First-principles data

crystal	system	method	remark	result
InGaZnO4 (R3m) with Ti on 25% of the Zn sites (3.1×10²¹ cm⁻³)	crystal with Ga and Zn in separate layers, periodic array of neutral dopants, at the undoped r2SCAN lattice, site symmetry m, no spin-orbit coupling	r2SCAN	not checked against measurements	theoretical undoped band-gap energy Eg0 1.748 eV
GaN (space group P63mc) doped with 1.2×10²¹ cm⁻³ Hg (2.78% of the Ga sublattice)	periodic neutral impurities, r2SCAN lattice of the undoped host, spin-orbit coupling neglected	HSE06 on r2SCAN geometries	not checked against measurements	theoretical undoped band-gap energy Eg0 3.199 eV
In2O3 (Ia-3) with Pb on 6.25% of the In sites (1.9×10²¹ cm⁻³)	periodic array of neutral dopants, site beside 6 O, at the undoped r2SCAN lattice, site symmetry 2, no spin-orbit coupling	r2SCAN	not checked against measurements	theoretical undoped band-gap energy Eg0 1.647 eV
2H-MoS2:Ti (P63/mmc, [Ti] = 7.7×10²⁰ cm⁻³, 4.17% of Mo sites)	ordered uncharged dopants in a bulk layered crystal, r2SCAN+rVV10-optimized lattice of the undoped material, spin-orbit effects ignored	HSE06 on r2SCAN+rVV10 geometries	not checked against measurements	theoretical undoped band-gap energy Eg0 1.489 eV; theoretical doped-supercell band gap (filled to empty bands, sampled k-points) 0.345 eV
InAlP2 (P-4m2) with Sn on 3.12% of the Al sites (3.4×10²⁰ cm⁻³)	ordered alloy, periodic array of neutral dopants, at the undoped r2SCAN lattice, no spin-orbit coupling	r2SCAN	not checked against measurements	theoretical undoped band-gap energy Eg0 1.919 eV
Br_S-doped cubic ZnS (F-43m) at 6.25% S-site occupancy (1.6×10^21 cm^-3)	periodic neutral impurities, r2SCAN lattice of the undoped host, spin-orbit coupling neglected	LAK on r2SCAN geometries	not checked against measurements	theoretical undoped band-gap energy Eg0 3.190 eV
Bi-doped In2O3 (Ia-3, 9.5×10²⁰ cm⁻³, 3.12% of In sites substituted)	uncharged dopants in a regular array, each next to 6 oxygen atoms, r2SCAN lattice as before doping, point symmetry -3 at the dopant, SOC ignored	HSE06 on r2SCAN geometries	not checked against measurements	theoretical undoped band-gap energy Eg0 2.587 eV
Si3Ge:Sb (P-4m2, [Sb] = 1.9×10²⁰ cm⁻³, 0.521% of Si sites)	ordered alloy, neutral dopants (periodic supercell), site neighbored by 2 Si and 2 Ge, pristine r2SCAN lattice, site symmetry mm2, spin-orbit coupling excluded	LAK on r2SCAN geometries	not checked against measurements	theoretical undoped band-gap energy Eg0 0.929 eV
GaSb:C (F-43m, [C] = 1.1×10²¹ cm⁻³, 6.25% of the Ga sublattice)	non-SOC calculation, ordered array of charge-neutral dopants, undoped r2SCAN+rVV10 cell parameters	HSE06 on r2SCAN geometries	not checked against measurements	theoretical undoped band-gap energy Eg0 0.838 eV
F-43m CdTe host with indium incorporated at 6.25% of the cadmium lattice positions (9.0×10²⁰ cm⁻³)	non-SOC calculation, ordered array of charge-neutral dopants, undoped r2SCAN+rVV10 cell parameters	LAK on r2SCAN geometries	not checked against measurements	theoretical undoped band-gap energy Eg0 1.411 eV
Si_B-doped cubic BN (F-43m) at 6.25% B-site occupancy (5.3×10^21 cm^-3)	periodic neutral impurities, r2SCAN lattice of the undoped host, spin-orbit coupling neglected	r2SCAN	not checked against measurements	theoretical undoped band-gap energy Eg0 4.990 eV